DFT results

Within r²SCAN, AgInSeS (Pm) (1/1 superlattice) is found to have an average distance between Se and its 4 nearest neighbours of 2.648 Å and an average distance between S and its 4 nearest neighbours of 2.535 Å.
RuPtCoNi₂Al₃ (R3m) (1/1 superlattice) was studied in r²SCAN, where its average DOS within approximately ±0.4 eV of the Fermi level equals 0.684 states/eV per atom, its spin polarization around the Fermi energy equals -33.15 % and its highest spin magnetic moment among all atomic sites equals 1.960 μB.